First-principles data

Task: estimate the transition-state theory on HSE06-D3(BJ)//r2SCAN+rVV10 result for MoO2Cl2 adsorbed on a full inhibitor layer of butanethiol (bound by BuSH + OH* → C4H9S* + H2O; 3.8 per nm²) on hydroxylated monoclinic HfO2(-111), with 2.3 terminal OH and 2.3 bridging OH per nm² (1.31 nm² cell) (remark: not checked against measurements; with estimated vibrations).
Answer: Arrhenius activation energy for molecular desorption (400 °C) 1.28 eV, log10 of the rate coefficient for molecular desorption in s⁻¹ at 250 °C 4.7, log10 of the rate coefficient for molecular desorption in s⁻¹ at 400 °C 7.5 and log10 of the rate coefficient for molecular desorption in s⁻¹ at 550 °C 9.2

Task: estimate the r2SCAN+rVV10 result for the reaction [C2H6N]* + RuCpEt(CO)2 → [C2H6N]Ru(C5H5)Et(CO)* + CO (RuCpEt(CO)2 = dicarbonyl(cyclopentadienyl)(ethyl)ruthenium) at a full inhibitor layer of bis(dimethylamino)dimethylsilane (bound by SiMe2(NMe2)2 → SiC4H12N* + C2H6N*; 1.1 per nm²), less one molecule per cell, on clean (100)-oriented TiN surface (1.78 nm² of surface per supercell) (remark: not checked against measurements; an unconfirmed saddle).
Answer: TS energy relative to separated reactants 1.33 eV and transition-state energy relative to the adsorbed state 2.42 eV

Q: What does r2SCAN+rVV10 give for the reaction O-H* + Ru(EtCp)(NC4H4) → O-Ru(EtCp)* + pyrrole (Ru(EtCp)(NC4H4) = (ethylcyclopentadienyl)(pyrrolyl)ruthenium) at a full inhibitor layer of (dimethylamino)trimethylsilane (bound by SiMe3(NMe2) + H* → SiC3H9* + C2H7N; 2.8 per nm²) on OH-terminated amorphous SiO2 (4.1 OH nm⁻²) (1.45 nm² of surface per supercell) (remark: one patch of a glass that a learned potential made; the slab has a lower form)?
A: The Bader charge of the reacting Ru atom at the transition state is 0.70 e and the Bader charge of the reacting N atom at the transition state is -1.23 e.

Task: estimate the optB88-vdW//r2SCAN+rVV10 result for the reaction Mo(CO)6 → Mo(CO)5* + CO* at a full inhibitor layer of (dimethylamino)dimethyl(octyl)silane (bound by SiMe2(nOct)(NMe2) → SiC11H26N* + CH3*; 1.3 per nm²) on bare W(110) surface (1.48 nm² of surface per supercell) (remark: not checked against measurements; the inhibitors move aside, over an unknown barrier; the top may be a constrained point on the way into the layer).
Answer: TS energy relative to separated reactants -0.15 eV and ΔE‡ shift of the TS level by the inhibitor (inhibited − uninhibited, best site on each) 4.35 eV